With BLYP, we obtain for CuNi3 in I4/mmm (at 6 GPa) a density of states within about 0.2 eV of the Fermi level of 1.149 states/eV per atom, a mean Fermi velocity of 2.256 10⁵ m/s, a spin polarisation near the Fermi level of -66.17 % and a largest spin moment on one atom of 0.501 μB. Calculations on Si3C5 in P-43m (-2.25% biaxial strain in the (001) plane, other dimensions held) with WC yield an energy relative to the unstrained cell of 20.20 meV/atom and a mean in-plane stress, positive in tension of -15.06 GPa. With MACE-MPA-0 (machine-learned potential), we obtain for CdIn2SnO6 in P-6m2 a lowest optical phonon at the zone centre (negative if imaginary) of -150.9 cm⁻¹. Calculations on CuSrH3 in Pm-3m with PET-OMat-S (machine-learned potential) yield a longitudinal speed of sound in a polycrystal of 5.002 km/s, a transverse speed of sound in a polycrystal of 2.915 km/s and an elastic Debye temperature of 437.5 K.